Calculated properties

At the r²SCAN level, intermetallic Y₂CoRuGa (space group Imm2) shows an electric field gradient Vzz at Y of -7.29 ×10²¹ V/m², an EFG asymmetry (Y) of 0.95, an electric field gradient Vzz at Co of -1.90 ×10²¹ V/m², an EFG asymmetry (Co) of 0.31, an abs(CQ) for Co of 19.3 MHz and a highest ν_NQR(Co) of 4.09 MHz.

At the r²SCAN level, HfZr₂InB (hafnium zirconium indium boride) (space group P4/mmm) shows an electric field gradient Vzz at Hf of -62.6 ×10²¹ V/m², an EFG asymmetry (Hf) of 0.00, an abs(CQ) for Hf of 5100 MHz, a highest ν_NQR(Hf) of 1093 MHz, an electric field gradient Vzz at Zr of -25.0 ×10²¹ V/m² and an EFG asymmetry (Zr) of 0.03.

According to r²SCAN, LiZnRhF₆ (lithium zinc rhodium fluoride) (space group P4₂nm) has an electric field gradient Vzz at Li of -0.028 ×10²¹ V/m², an EFG asymmetry (Li) of 0.76, an abs(CQ) for Li of 0.027 MHz, a highest ν_NQR(Li) of 0.015 MHz, an electric field gradient Vzz at Zn of 1.80 ×10²¹ V/m² and an EFG asymmetry (Zn) of 0.22.

According to r2SCAN+rVV10, N₂Sr₆Te₃ (space group R-3c) has an electric field gradient Vzz at Sr of 8.19 ×10²¹ V/m², an EFG asymmetry (Sr) of 0.33, an abs(CQ) for Sr of 60.4 MHz, a highest ν_NQR(Sr) of 9.98 MHz, an electric field gradient Vzz at Te of -5.23 ×10²¹ V/m² and an EFG asymmetry (Te) of 0.40.

According to r²SCAN, YAuGa2 (space group Cmcm) has an electric field gradient Vzz at Y of 1.41 ×10²¹ V/m², an EFG asymmetry (Y) of 0.48, an electric field gradient Vzz at Ga of 2.08 ×10²¹ V/m², an EFG asymmetry (Ga) of 0.20, an abs(CQ) for Ga of 8.59 MHz and a highest ν_NQR(Ga) of 4.32 MHz.

According to r2SCAN+rVV10, BiSn₃Te₆ (bismuth tin telluride) (space group P2₁/m) has an electric field gradient Vzz at Bi of 1.25 ×10²¹ V/m², an EFG asymmetry (Bi) of 0.14, an abs(CQ) for Bi of 12.7 MHz and a highest ν_NQR(Bi) of 2.12 MHz.

According to r2SCAN+rVV10, CuSeF (space group C2/m) has an electric field gradient Vzz at F of 4.19 ×10²¹ V/m² and an EFG asymmetry (F) of 0.84.

At the r²SCAN level, V2SnC (space group R-3m) shows an electric field gradient Vzz at C of 0.07 ×10²¹ V/m² and an EFG asymmetry (C) of 0.01.

At the r²SCAN level, Pd₅SbTe (space group P4/mmm) shows an electric field gradient Vzz at Sb of -4.05 ×10²¹ V/m², an EFG asymmetry (Sb) of 0.00, an abs(CQ) for Sb of 53.2 MHz, a highest ν_NQR(Sb) of 16.0 MHz, an electric field gradient Vzz at Te of 12.5 ×10²¹ V/m² and an EFG asymmetry (Te) of 0.00.

According to r²SCAN, Ca4Au3Si (space group Pmm2) has an electric field gradient Vzz at Si of 1.27 ×10²¹ V/m² and an EFG asymmetry (Si) of 0.32.

According to r²SCAN, HfTa₂AlC₂ (hafnium tantalum aluminum carbide) (space group P6₃/mmc) has an electric field gradient Vzz at Hf of 1.90 ×10²¹ V/m², an EFG asymmetry (Hf) of 0.00, an abs(CQ) for Hf of 155 MHz, a highest ν_NQR(Hf) of 33.3 MHz, an electric field gradient Vzz at Ta of 9.87 ×10²¹ V/m² and an EFG asymmetry (Ta) of 0.00.

According to r²SCAN, intermetallic Ag₃InAl (space group P2₁/c) has an electric field gradient Vzz at In of 1.78 ×10²¹ V/m², an EFG asymmetry (In) of 0.85, an abs(CQ) for In of 33.2 MHz, a highest ν_NQR(In) of 5.20 MHz, an electric field gradient Vzz at Al of -0.50 ×10²¹ V/m² and an EFG asymmetry (Al) of 0.73.